According to DFT-PBEsol, GaInN2 [Cm] (remark: doubtful: the gap is so narrow that the bands may be inverted) has a hole mass (harmonic mean over directions) of 0.084 m_e.
At the DFT-PBEsol level, a sheet of ordered SnSe<sub>0.25</sub>S<sub>1.75</sub> shows a hole mass (harmonic mean over directions) of 0.469 m_e.
According to DFT-PBE, Ge<sub>2</sub>MgO<sub>6</sub>Zn [R3] has a hole mass (harmonic mean over directions) of 2.029 m_e.
At the DFT-PBE level, BaO<sub>6</sub>SnZr<sub>2</sub> [Pmm2] ((010)-plane biaxial strain: -3.6%) (remark: doubtful) shows a hole mass (harmonic mean over directions) of 1.489 m_e and an energy relative to the unstrained cell of 31.47 meV/atom.
According to DFT-r2SCAN, O<sub>6</sub>PbSrTi<sub>2</sub> [P4/mmm] (uniaxial strain ∥ [001]: -3%, transverse dimensions constant) (remark: doubtful) has a hole mass (harmonic mean over directions) of 1.669 m_e.
At the DFT-PBE level, InN<sub>3</sub>Sc<sub>2</sub> [P-3m1] shows a hole mass (harmonic mean over directions) of 0.415 m_e.
According to DFT (LDA), Ge2ZrTiO6 [P4mm] has a hole mass (harmonic mean over directions) of 0.612 m_e.
At the DFT-r2SCAN level, SnCP<sub>2</sub>H<sub>5</sub>I<sub>3</sub> [Amm2] shows a hole mass (harmonic mean over directions) of 0.790 m_e.
According to DFT-r2SCAN, B1 AlN (under an applied pressure of 1.5 GPa) has a hole mass (harmonic mean over directions) of 0.577 m_e.
According to DFT-PBE, AlGaInN<sub>3</sub> [Cm] (uniaxial strain ∥ [100]: +3%, transverse dimensions constant) (remark: doubtful) has a hole mass (harmonic mean over directions) of 0.411 m_e.
At the DFT-PBEsol level, GaInO<sub>3</sub> [R-3] ((0001)-plane biaxial strain: +0.5%) shows a hole mass (harmonic mean over directions) of 1.928 m_e, an energy relative to the unstrained cell of 0.569 meV/atom and a mean in-plane stress, positive in tension of 1.853 GPa.
According to rev-vdW-DF2, Sc<sub>6</sub>Se<sub>2</sub>Te<sub>7</sub> [C2/m] has a hole mass (harmonic mean over directions) of 0.255 m_e.
At the PBE+D3 level, In2GaAl3N6 [Cm] (+1.5% biaxial strain in the (001) plane, other dimensions held) (remark: doubtful) shows a hole mass (harmonic mean over directions) of 0.545 m_e.
At the r2SCAN+rVV10 level, alpha-quartz SiO2 [P3121] (remark: doubtful) shows a hole mass (harmonic mean over directions) of 3.485 m_e.
At the DFT-PBE level, GeO<sub>5</sub>Sb<sub>2</sub> [Cmc2<sub>1</sub>] shows a hole mass (harmonic mean over directions) of 2.352 m_e.
According to DFT-r2SCAN, Cl<sub>3</sub>Y [P6<sub>3</sub>/m] (remark: doubtful) has a hole mass (harmonic mean over directions) of 1.254 m_e.
At the DFT (LDA) level, Ge<sub>2</sub>O<sub>6</sub>Sn [C222] (remark: doubtful) shows a hole mass (harmonic mean over directions) of 3.394 m_e.
According to DFT (LDA), TlO4Cl [F-43m] (remark: doubtful) has a hole mass (harmonic mean over directions) of 2.307 m_e.
According to DFT-r2SCAN, Al<sub>2</sub>O<sub>6</sub>SrZr [P4/mmm] (under an applied pressure of 2 GPa) has a hole mass (harmonic mean over directions) of 0.806 m_e.
At the DFT-PBE level, Cd<sub>4</sub>Mg<sub>4</sub>S<sub>5</sub>Se<sub>3</sub> [R3m] shows a hole mass (harmonic mean over directions) of 0.449 m_e.
At the GFN1-xTB (tight binding) level, 27R-SiC [R3m] (+1.6% uniaxial strain along [11-20]) shows a hole mass (harmonic mean over directions) of 0.861 m_e. Measurements on unstrained SiC (α, P63mc) find a hole mass of 1 m_e (weighted average).
At the DFT (LDA) level, Mn2SnMoO7 [Cm] (+2% biaxial strain in the (001) plane, other dimensions held) (remark: doubtful) shows a hole mass (harmonic mean over directions) of 1.819 m_e.
At the DFT-PBEsol level, AlO<sub>3</sub>Y [Imma] (uniaxial strain ∥ [001]: +1.5%, transverse dimensions constant) shows a hole mass (harmonic mean over directions) of 0.964 m_e, an energy relative to the unstrained cell of 2.841 meV/atom and a uniaxial stress, positive in tension of 6.420 GPa.
At the DFT-PBE level, Ba<sub>2</sub>CaHf<sub>3</sub>O<sub>9</sub> [Amm2] (uniaxial [100] strain of -2.4%) shows a hole mass (harmonic mean over directions) of 1.323 m_e and a uniaxial stress, positive in tension of -7.313 GPa.